Computed values

clean W(110) surface, surface W atom (bonded to H and 10 W, and to C of the adsorbate; level with the adsorbate-free surface's top heavy atom; one of 3 alike) beside reacted GaMe3 (split into CH3Ga (on W) and 2 × CH3 (on W)), surface coverage 0.88 nm⁻²
functional: RPBE ΔSCF on r2SCAN+rVV10 geometries
remark: its lab check passed, but had no case like this; other products may be lower
BE(W 4f7/2) relative to the Fermi edge with single-line experimental calibration: 31.25 eV
W 4f7/2 binding energy shift relative to the substrate peak: -0.14 eV